Simulation summary

Compound	Symmetry	Functional	DOS at the Fermi level [per eV per atom]
monoclinic CuRh2Se4	C2/m	r²SCAN	0.50
BaCa2Ga	Cmcm	r²SCAN	0.16
Np3Si2	P4/mbm	r²SCAN	0.80
orthorhombic AlBaGa2	Pnma	r²SCAN	0.38
Ti2Ni2Rh	P4/mbm	r²SCAN	0.96
pyrochlore Gd2Ir2O7	-	r²SCAN	0.26
orthorhombic Ag2AuLa2	Amm2	r²SCAN	0.68
rhombohedral Al8LaSc3	R3m	r²SCAN	0.58
monoclinic GaGe11La2Mn12	Cm	r²SCAN	0.35
monoclinic Al2Ga7Zn2	C2/m	r²SCAN	0.32
monoclinic Ag2Au8Sn	C2/m	r²SCAN	0.27
rhombohedral Nb7Ni6	R-3m	r²SCAN	0.98
tetragonal Pt3RhSi4Y2	P-4m2	r²SCAN	0.43
Nb2PdSe5	C2/m	r²SCAN	0.30
tetragonal Al	I4/mmm	r²SCAN	0.40
orthorhombic La2PdPtSn4	Amm2	r²SCAN	0.42